DFT results

DFT-r2SCAN gives the scandium self-interstitial in Sc5S7 (C2/m) (remark: with the framework broken) a Sc–host binding energy for a single guest atom of -0.61 eV.